r2SCAN+rVV10 run on BiIn4Se8Sn (R3m, no. 160) finished: Sn 5s PDOS per atom integrated over occupied states = 1.8, band center ε_5s − EF of occupied Sn states = -6.29 eV, Sn 5p PDOS per atom integrated over occupied states = 1.8, Se 4p PDOS per atom integrated over occupied states = 4.5, band center ε_4p − EF of occupied Se states = -3.53 eV
DFT-r2SCAN run on NiRhRuTa (Pmmm, no. 47) finished: plasma energy = 5.07 eV, Fermi velocity vF (rms) = 4.25 ×10⁵ m/s, ρ·λ = 9.19 ×10⁻¹⁶ Ω m², minimum plasma energy ħω_p = 4.25 eV, maximum Drude plasma frequency = 5.85 eV, product of resistivity and electron mean free path along the most favourable axis = 6.68 ×10⁻¹⁶ Ω m²
r2SCAN+U run on MgVP2O7 (P-1) finished: Pugh's ratio B/G = 1.52, speed of sound (longitudinal) = 6.90 km/s, transverse sound velocity = 4.09 km/s, average sound velocity = 4.53 km/s, ΘD = 606 K, amorphous limit of the lattice thermal conductivity = 1.7 W/(m·K)
DFT-r2SCAN run on Ga10La2Mn (I4/mmm, no. 139) finished: La 5d PDOS per atom integrated over occupied states = 2.1, band center ε_5d − EF of occupied La states = -2.83 eV, La 4f PDOS per atom integrated over occupied states = 0.2, band center ε_4f − EF of occupied La states = -1.42 eV, Mn 3d PDOS per atom integrated over occupied states = 5.7, band center ε_3d − EF of occupied Mn states = -2.58 eV
DFT-r2SCAN run on GaZn2Zr2 (C2/m, no. 12) finished: resistivity–mean free path product along the worst axis = 32.6 ×10⁻¹⁶ Ω m²
r2SCAN+rVV10 run on BiBr2GdO2 (P4mm, no. 99) finished: magnetization M = 0.00 Bohr magnetons per atom
DFT-HSE06 run on NaCeSn2Br8 (P2/m) finished: computed Eg = 3.37 eV
DFT-r2SCAN run on Co2CuTi3 (P4/mmm, no. 123) finished: magnetization M = 0.17 Bohr magnetons per atom